- β-trisilicon tetranitride [P63/m], substitutional vanadium on the silicon site, charge state +1: GGA-PBEsol on-site force constant of V (softest direction) 31.9 eV/Å², on-site force constant of V (intermediate direction) 38.1 eV/Å², on-site force constant of V (stiffest direction) 44.9 eV/Å²